| Compound | Symmetry | System | Functional | Remark | Result |
|---|---|---|---|---|---|
| TiRh11 | P-3m1, trigonal | - | DFT (r2SCAN) | - | ΔHf -0.23 eV/atom |
| Ba2YO3F | P4/nmm, tetragonal | - | DD-r2SCANH with spin-orbit coupling | - | theoretical energy band gap 6.20 eV |
| Ni5Al6 | Cmcm, orthorhombic | - | DFT (r2SCAN) | - | compression modulus 159 GPa |
| CrMn5N2 | Cmmm, orthorhombic | - | DFT (r2SCAN) | - | largest local moment 4.01 μ_B; saturation magnetic polarisation Js 0.86 T; abs((N_↑ − N_↓)/(N_↑ + N_↓)) at EF 3 % |
| AlV2O4 | Fd-3m | (311) surface | DFT (r2SCAN) | - | surface energy γ 1.94 J/m² |
| Ag2SiTe3 | Cmc2_1, orthorhombic | (100) slab | DFT (r2SCAN) | - | ionisation energy 5.07 eV |
| cubic SrTiO3 | Pm-3m | - | r2SCAN+U+rVV10 | - | Wulff-shape surface energy Σγ_hkl A_hkl/ΣA_hkl 1.51 J/m²; proportion of the equilibrium particle surface occupied by the dominant facet type 46 %; flatness of the minimum-surface-energy crystal shape 1; elongation of the Wulff polyhedron 1; sphericity (Wulff construction) 0.98; E_f of a 5 nm nanoparticle -3.345 eV/atom |
| Pd5PtSnSi2 | Pm, monoclinic | - | DFT (r2SCAN) | - | volume 15.2 Å³/atom |
| Rb2(SH)(SeH) | Pm, monoclinic | - | hybrid DFT (HSE06) | - | volume 28.8 Å³/atom |
| IrGe2 | Cmce | (111) surface | RPA, on RPBE's structures | - | hydrogen adsorption energy in the random phase approximation -0.12 eV |
| Mo2Au2CO2 | R-3m | - | DFT (r2SCAN) | - | volume 12.9 Å³/atom |
| HfZrO4 | Cmmm, orthorhombic | (100) slab | DFT (r2SCAN) | - | surface energy γ 1.18 J/m² |
| Zn2Ta2NF11 | Fmmm, orthorhombic | without spin polarization | hybrid DFT (HSE06) | - | volume 15.8 Å³/atom |
| EuSbO4 | P21/c | - | hybrid DFT (HSE06) | - | theoretical energy band gap 3.54 eV |
| Bi8In3IrTa3SbO28 | P1, triclinic | (011) slab | DFT (r2SCAN) | may be polar | surface energy γ 0.87 J/m² |
| MgNiIr5CdB2 | Cmmm, orthorhombic | (100) slab, without spin polarization | r2SCAN+U | - | surface energy γ 1.92 J/m² |
| K4WO5 | I4, tetragonal | - | DFT (r2SCAN) | - | ΔHf -2.11 eV/atom |
| SrLaPTe | P4/nmm, tetragonal | - | HSE06+D3 | - | theoretical energy band gap 0.64 eV |
| Pd2HgAl | P4/mmm, tetragonal | (001) slab | DFT (r2SCAN) | - | work function φ 3.85 eV |
| Zn4B6O13 | I-43m, cubic | indium atom occupying a zinc lattice site | the study of a defect in HSE06 (with r2SCAN's lattice and size correction) | - | EC − ED for In (HSE06) 1.37 eV; defect acceptor ionization energy EA − EV calculated with HSE06 4.21 eV; min(ET − EV, EC − ET) for the deepest defect level in HSE06 1.37 eV |
| Li2MgNi3O8 | P4332 | (100) surface, no spin | DFT (r2SCAN) | - | surface energy γ 1.49 J/m² |
| Cs12Ag5BiCuV5Te24 | P1, triclinic | neutral silver vacancy | r2SCAN+rVV10 | - | change in net spin moment caused by a single vacancy 0.94 μ_B |
| Be3TeSe2 | P3m1, trigonal | lithium atom occupying a beryllium lattice site | the study of a defect (r2SCAN+rVV10, against HSE06's band edges) | - | defect formation energy at mid-gap under the most favorable growth conditions -0.30 eV |
| Pd2B | Pnnm, orthorhombic | (110) slab | BEEF-vdW, on RPBE's structures | - | E_ads(H) from BEEF-vdW -0.06 eV; E_ads(S) from BEEF-vdW -1.00 eV; ΔE_H* − ΔE_S* from BEEF-vdW 0.93 eV |